Calculated properties

Within r2SCAN, orthorhombic RuCo2Ni3Al6 in Pmm2 is found to have an electronic density of states near the Fermi level (within about 0.4 eV) of 0.329 states/eV per atom, a spin polarisation in the vicinity of the Fermi level of 13.81 %, a Hill shear modulus of 108.2 GPa, a Hill-averaged Young's modulus of 271.2 GPa, a largest atomic spin magnetic moment of 0.946 μB and a VRH Poisson's ratio of 0.253.
A neutral Sc-on-Ru antisite (site 2 of 3) in Sc6Ru5Ge in Immm (24-atom cell) was studied in r2SCAN, where its avg. 1NN radial relaxation around the defect (+ outward, − inward) equals 0.135 Å and its maximum atomic displacement in the host lattice equals 0.166 Å.
orthorhombic RhNi5In3Sn3 in Pmm2 was studied in r2SCAN, where its a equals 4.383 Å, its lattice parameter b equals 5.230 Å and its c equals 9.126 Å.
Within PBEsol, the orthorhombic lanthanum yttrium oxide (001) surface in Pnma (8.8 Å thick film) is found to have an electron affinity (EA) of 1.92 eV.
Within r2SCAN+rVV10, Co incorporated on the Ge sublattice (site 1 of 2) in orthorhombic GeS2 (germanium disulfide) in Fdd2 (1 out of 12) (remark: doubtful: it includes the strain energy of another functional's geometry) is found to have a substitution energy of 1.59 eV.
Within HSE06, Al incorporated on the Mn sublattice in monoclinic MnCrF5 in C2/c (1 out of 4) (remark: doubtful) is found to have a calculated largest spacing between adjacent energy levels near the Fermi level of 1.644 eV.
orthorhombic BeHg2S3 in Cmc2_1 was studied in PET-OMat-S (machine-learned potential), where its bulk modulus B0 equals 61 GPa.
Within r2SCAN, the monoclinic Pt8PdAl2 (001) surface in C2/m (11.9 Å thick film) is found to have a surface energy σ of 1.94 J/m^2.
the fergusonite gadolinium niobate (010) surface (16.5 Å thick film) was studied in PET-OMat-S (machine-learned potential), where its surface energy σ equals 0.92 J/m^2.
tetragonal LaNbMnGe2 in I-4m2 was studied in PET-OMat-S (machine-learned potential), where its formation energy from the elements equals -0.50 eV atom⁻¹.
Lu substituting for Pd in L12 PdCu3 in Pm-3m (1 in 8) was studied in r2SCAN, where its substitution energy equals 0.36 eV.
Within SCAN, Zn incorporated on the Si sublattice (site 1 of 2) in keatite (silica) (1 out of 12) is found to have a calculated largest spacing between adjacent energy levels near the Fermi level of 4.007 eV and a calculated gap between the highest occupied and lowest unoccupied levels of 1.354 eV. When undoped SiO2 (amorphous) is measured, the band gap is 8.8 eV (photoconductivity threshold taken as the gap).
trigonal Al6AsN5 in P31m was studied in PBEsol, where its volume per atom equals 11.9 Å³ per atom.
Within PBEsol, corundum-type vanadium sesquioxide is found to have an electronic density of states near the Fermi level (within about 0.2 eV) of 0.305 states/eV per atom, a spin polarisation in the vicinity of the Fermi level of 22.86 % and a largest atomic spin magnetic moment of 0.863 μB. Experimentally, it has an ordered moment of 1.2 μB (for V).
Within r2SCAN+SOC, Ge substituting for Ga in In3GaP2Sb2 in R3m (1 in 4) is found to have an electronic density of states near the Fermi level (within about 0.4 eV) of 0.127 states/eV per atom.
Within r2SCAN+D3(BJ), Cl incorporated on the S sublattice (next to 1 Mo and 2 Ti) in monoclinic TiMo3S2Se6 in Cm (1 out of 4) is found to have an electronic density of states near the Fermi level (within about 0.4 eV) of 0.250 states/eV per atom.